{"compound": "GaAlO3", "space_group": "R3c", "system": "+1.6% biaxial strain in the (0001) plane, other dimensions held", "method": "MACE-MPA-0 (machine-learned potential)", "energy relative to the unstrained structure [meV/atom]": 8.202, "⟨σ∥⟩ (tension positive) [GPa]": 8.505}
{"compound": "wurtzite cadmium(II) telluride", "space_group": "P63mc", "system": "uniaxial strain ∥ [1-100]: +0.5%", "method": "PBEsol", "energy relative to the unstrained structure [meV/atom]": 0.087, "longitudinal stress in uniaxial tension (+) or compression (−) [GPa]": 0.204}
{"compound": "B1 yttrium mononitride", "system": "uniaxial strain ∥ [110]: -4.5%", "method": "MACE-MPA-0 (machine-learned potential)", "energy relative to the unstrained structure [meV/atom]": 30.17, "longitudinal stress in uniaxial tension (+) or compression (−) [GPa]": -14.93}
{"compound": "B3 zinc(II) oxide", "system": "uniaxial strain ∥ [111]: -1.5%", "method": "RPBE", "energy relative to the unstrained structure [meV/atom]": 0.949, "longitudinal stress in uniaxial tension (+) or compression (−) [GPa]": -2.082}
{"compound": "ordered W0.5Mo0.5S2", "system": "nanosheet, uniaxial ε = +2% along the shortest lattice translation", "method": "PBEsol", "energy relative to the unstrained structure [meV/atom]": 4.539, "uniaxial stress (tension positive) [N/m]": 2.586}
{"compound": "SnSi3CGe3", "space_group": "Cm", "system": "-2.25% biaxial strain in the (001) plane, other dimensions held", "method": "MACE-MPA-0 (machine-learned potential)", "energy relative to the unstrained structure [meV/atom]": 9.512, "⟨σ∥⟩ (tension positive) [GPa]": -3.841}
{"compound": "ordered MoS1.75Se0.25", "space_group": "Pm", "system": "[010] axis strained by +2.25%, remaining dimensions unchanged", "method": "GFN1-xTB (tight binding)", "remark": "doubtful: it relaxed to a cell whose proportions differ from the given one's by over 8%", "energy relative to the unstrained structure [meV/atom]": 4.028, "longitudinal stress in uniaxial tension (+) or compression (−) [GPa]": 3.043}
{"compound": "ordered Ge0.75Si0.25O2", "space_group": "P2", "system": "-2.25% (100) biaxial strain", "method": "PET-OMAD-S (machine-learned potential)", "energy relative to the unstrained structure [meV/atom]": 14.25, "⟨σ∥⟩ (tension positive) [GPa]": -11.74}
{"compound": "AgHg2InY4", "space_group": "R-3m", "system": "sheared by +3.38% between the [0001] and [11-20] axes", "method": "PET-OMat-S (machine-learned potential)", "energy relative to the unstrained structure [meV/atom]": 1.802, "shearing stress [GPa]": 0.668}
{"compound": "Cd3S4Se2Zn3", "space_group": "P3m1", "system": "-1% (0001) biaxial strain", "method": "Stillinger-Weber (force field)", "energy relative to the unstrained structure [meV/atom]": 2.028, "⟨σ∥⟩ (tension positive) [GPa]": -1.413}
{"compound": "ordered In0.5Ga0.5Se0.5Te0.5", "space_group": "Cm", "system": "+0.75% (100) biaxial strain", "method": "PBE+D3(BJ)", "energy relative to the unstrained structure [meV/atom]": 0.621, "⟨σ∥⟩ (tension positive) [GPa]": 0.515}
{"compound": "ordered Sn0.3Ge0.6Si0.1", "space_group": "R3m", "system": "+0.5% (0001) biaxial strain", "method": "MACE-MPA-0 (machine-learned potential)", "energy relative to the unstrained structure [meV/atom]": 0.453, "⟨σ∥⟩ (tension positive) [GPa]": 0.543}
{"compound": "rock-salt indium(III) nitride", "system": "+1.5% (001) biaxial strain", "method": "SCAN", "energy relative to the unstrained structure [meV/atom]": 4.678, "⟨σ∥⟩ (tension positive) [GPa]": 4.057}
{"compound": "ordered Sc0.5In0.5N", "space_group": "P3m1", "system": "+2.4% (0001) biaxial strain", "method": "LDA", "energy relative to the unstrained structure [meV/atom]": 8.478, "⟨σ∥⟩ (tension positive) [GPa]": 3.278}
{"compound": "BN (boron nitride)", "system": "nanosheet, biaxially strained in plane by +3%", "method": "non-SCC DFTB+LJ (tight binding)", "energy relative to the unstrained structure [meV/atom]": 51.75, "mean in-plane 2D stress (positive = tensile) [N/m]": 9.137}
{"compound": "MgZn3O4", "space_group": "Amm2", "system": "-0.8% uniaxial strain along [010]", "method": "rigid-ion Morse (force field)", "energy relative to the unstrained structure [meV/atom]": 0.225, "longitudinal stress in uniaxial tension (+) or compression (−) [GPa]": -0.785}
{"compound": "hcp magnesium metal", "space_group": "P63/mmc", "system": "uniaxial strain ∥ [11-20]: +0.75%", "method": "MACE-MPA-0 (machine-learned potential)", "energy relative to the unstrained structure [meV/atom]": 0.179, "longitudinal stress in uniaxial tension (+) or compression (−) [GPa]": 0.333}
{"compound": "ordered Ga0.125Al0.875As0.5Sb0.5", "space_group": "Cm", "system": "+3% (100) biaxial strain, out-of-plane dimension fixed", "method": "PBEsol", "energy relative to the unstrained structure [meV/atom]": 20.23, "⟨σ∥⟩ (tension positive) [GPa]": 3.934}
{"compound": "ordered Al0.5Ga0.5N", "space_group": "P4/mmm", "system": "uniaxial strain ∥ [110]: -0.5%", "method": "PBE+D3", "energy relative to the unstrained structure [meV/atom]": 0.206, "longitudinal stress in uniaxial tension (+) or compression (−) [GPa]": -1.450}
{"compound": "ordered Hf0.5Ti0.5O2", "space_group": "Pc", "system": "[100] axis strained by +1%, remaining dimensions unchanged", "method": "MACE-MPA-0+D3(BJ) (machine-learned potential)", "energy relative to the unstrained structure [meV/atom]": 1.229, "longitudinal stress in uniaxial tension (+) or compression (−) [GPa]": 3.595}
{"compound": "In3Se2S", "space_group": "Cm", "system": "-1.5% biaxial strain in the (001) plane", "method": "SevenNet-0+D3(BJ) (machine-learned potential)", "energy relative to the unstrained structure [meV/atom]": 3.858, "⟨σ∥⟩ (tension positive) [GPa]": -1.497}
{"compound": "YScInN3", "space_group": "I4mm", "system": "-3% biaxial strain in the (100) plane", "method": "MACE-MPA-0 (machine-learned potential)", "energy relative to the unstrained structure [meV/atom]": 25.57, "⟨σ∥⟩ (tension positive) [GPa]": -10.87}
{"compound": "Mo2Si6W", "space_group": "C222", "system": "uniaxial strain ∥ [001]: -1.6%", "method": "r²SCAN", "energy relative to the unstrained structure [meV/atom]": 4.258, "longitudinal stress in uniaxial tension (+) or compression (−) [GPa]": -6.403}
{"compound": "MoGaAs", "space_group": "I4mm", "system": "-1.6% biaxial strain in the (110) plane", "method": "PET-OMAD-S (machine-learned potential)", "energy relative to the unstrained structure [meV/atom]": 10.14, "⟨σ∥⟩ (tension positive) [GPa]": -7.081}
{"compound": "B2 AgMg", "system": "+1.5% (111) biaxial strain, out-of-plane dimension fixed", "method": "EAM (force field)", "energy relative to the unstrained structure [meV/atom]": 4.828, "⟨σ∥⟩ (tension positive) [GPa]": 2.513}
{"compound": "MoP (molybdenum monophosphide)", "space_group": "P63/mmc", "system": "[1-100] axis strained by +3%, remaining dimensions unchanged", "method": "PET-OMAD-S (machine-learned potential)", "energy relative to the unstrained structure [meV/atom]": 11.09, "longitudinal stress in uniaxial tension (+) or compression (−) [GPa]": 8.180}
{"compound": "MnFe2Ni2", "space_group": "I4mm", "system": "+2% uniaxial strain along [001]", "method": "SevenNet-l3i5 (machine-learned potential)", "energy relative to the unstrained structure [meV/atom]": 2.161, "longitudinal stress in uniaxial tension (+) or compression (−) [GPa]": 3.579}
{"compound": "TiWN2", "space_group": "P-6m2", "system": "+1% biaxial strain in the (0001) plane", "method": "SevenNet-l3i5 (machine-learned potential)", "remark": "doubtful: it relaxed to a cell whose proportions differ from the given one's by over 8%", "energy relative to the unstrained structure [meV/atom]": 2.839, "⟨σ∥⟩ (tension positive) [GPa]": 4.662}
{"compound": "Cd2SSe", "space_group": "R3m", "system": "-3% biaxial strain in the (0001) plane, other dimensions held", "method": "PBEsol", "energy relative to the unstrained structure [meV/atom]": 21.76, "⟨σ∥⟩ (tension positive) [GPa]": -4.356}
{"compound": "Ir5Ru", "space_group": "C2/m", "system": "uniaxial strain ∥ [001]: -2.4%", "method": "MACE-MPA-0 (machine-learned potential)", "energy relative to the unstrained structure [meV/atom]": 17.18, "longitudinal stress in uniaxial tension (+) or compression (−) [GPa]": -16.24}
{"compound": "LaRe3Si2", "space_group": "P6/mmm", "system": "+3% (0001) biaxial strain, out-of-plane dimension fixed", "method": "PBEsol", "remark": "doubtful", "energy relative to the unstrained structure [meV/atom]": 40.83}
{"compound": "TiWZn6", "space_group": "P4/mmm", "system": "+3% (001) biaxial strain, out-of-plane dimension fixed", "method": "LDA", "remark": "doubtful", "energy relative to the unstrained structure [meV/atom]": 23.37}